First-principles data

TlCrTe2 in P-3m1
functional: r2SCAN meta-GGA
remark: the magnetic order is undecided
net magnetic moment μ: 0.76 Bohr magnetons per atom

Ca2CoAlO5 in Ima2
functional: r2SCAN+U
atomic volume: 11.7 Å^3/atom

Ag3InHfO5 in Cmc21
functional: r2SCAN meta-GGA
E_form: -1.62 eV per atom

Ca2SnPF3 in P4/nmm
functional: r2SCAN meta-GGA
atomic volume: 18.1 Å^3/atom

Co6GaGe in P-6m2
functional: r2SCAN meta-GGA
atomic volume: 11.4 Å^3/atom

Mn2Fe2Co in R-3m
functional: r2SCAN meta-GGA
elastic shear modulus: 59 GPa
Young's modulus E: 154 GPa

La8Cu8MnO17 in P3m1
functional: r2SCAN+U
elastic shear modulus: 27 GPa
Young's modulus E: 75 GPa

ScHf5Nb2Mn11 in Pm
functional: r2SCAN meta-GGA
E_form: -0.12 eV per atom

Mg5Be7As8 in P3m1
functional: r2SCAN+rVV10
theoretical density: 3.96 g/cm3
cohesive energy E_c: 3.49 eV per atom

ScRh3O6 in P21/c
functional: r2SCAN meta-GGA
atomic volume: 10.7 Å^3/atom

CsAsTe in I-4
functional: r2SCAN+rVV10
net magnetic moment μ: 0.00 Bohr magnetons per atom

In2Sn2O5 in P21/c
functional: r2SCAN+rVV10
atomic volume: 15.1 Å^3/atom

Y4Mn3Al5 in P-6m2
functional: r2SCAN meta-GGA
elastic shear modulus: 57 GPa
Young's modulus E: 135 GPa

magnesium carbodiimide in R-3m
functional: HSE06 hybrid DFT
computed E_g^dir: 5.94 eV

Li2CoCrO4 in R-3m
functional: r2SCAN+U
maximum local magnetic moment: 2.39 μB
magnetic polarization J: 0.00 T
magnetic energy difference ΔE = E_other − E_FM (lowest-energy other order): -75 meV per magnetic atom

CuOs3O8 in Cmmm
functional: r2SCAN+U
remark: the magnetic order is undecided
net magnetic moment μ: 0.09 Bohr magnetons per atom